compound, symmetry, system, functional, remark, result, lab value
corundum-type In2S3, -, "point defect Bi_S, 1/18 substitution", LDA, doubtful: it includes the strain energy of another functional's geometry, substitutional energy 2.6 eV, -
VSiTe, #129, -, r2SCAN+D3(BJ), -, density of states within about 0.4 eV of the Fermi energy 0.554 states/eV per atom, -
Pd4Ag(110) surface, #71, film thickness 9.0 Å, HSE06, -, density of states within about 0.2 eV of the Fermi energy 0.881 states/eV per atom, -
Au3Zn(11-20) surface, #187, film thickness 5.8 Å, HSE06, -, electron work function 4.7 eV, -
Ti3Nb2Ru5, P4/mmm, "(110) surface, 6.5 Å film", HSE06, doubtful, density of states within about 0.2 eV of the Fermi energy 0.498 states/eV per atom, -
Ti4RuAg(110) surface, #123, film thickness 8.5 Å, PBEsol, -, specific surface energy 2.2 J m-2, -
K2ScTlBr6, R3, "neutral Br vacancy (site 2 of 2), 30-atom cell", PBEsol, -, total spin moment per cell 1 μB; maximum atom-resolved spin moment 0.305 μB, -
Mn2Sn3O8, #12, "point defect N_O (next to 3 Sn), 1/16 substitution", HISS, doubtful, theoretical largest E_g near the Fermi energy 1.467 eV, -
PuI3, Cmcm, -, PET-OMat-S (machine-learned potential), doubtful: it includes the strain energy of another functional's geometry, E_f -1.3 eV per atom, "formation enthalpy -556 kJ/mol, or -1.441 eV/atom"
Ca2MnI6, #162, "two-dimensional crystal, 2 layers thick", r2SCAN+rVV10, -, electron affinity χ 3.5 eV, -
TiAl3N4(100) surface, #139, film thickness 8.2 Å, r2SCAN, -, electron work function 2.0 eV, -
Pd4Au5, -, "film with its surfaces parallel to the (100) planes, ~8 Å thick ({110} of the parent cubic lattice), outermost Au replaced by Zn", PBEsol, -, density of states within about 0.2 eV of the Fermi energy 0.640 states/eV per atom, -